Calculated properties

Crystal, Symmetry, Theory, Extinction ratio of the wire grid at 365 nm [dB], 365 nm transmittance as a wire-grid polarizer [%]
Cu3Sr2O5, "Immm, no. 71", "Meep, on r2SCAN+U with the gap of HSE06", 14.6, 72
NbFeTe3, "P21/m, no. 11", "Meep, on r2SCAN with the gap of HSE06", 22.1, 66
In5Ag2Na, "Immm, no. 71", "Meep, on r2SCAN", 23.3, 73
ZrFeIr, Imma, "Meep, on r2SCAN", 32.8, 66
Hf2Zr3N4, P-3m1, "Meep, on r2SCAN", 12.5, 61
Y4BTe3, Cmmm, "Meep, on r2SCAN", 16.0, 72
In3Ag3Mg, "R-3, no. 148", "Meep, on r2SCAN", 25.6, 73
Bi2BaO4, "C2/m, no. 12", "Meep, on r2SCAN+rVV10 with the gap of HSE06", 0.2, 96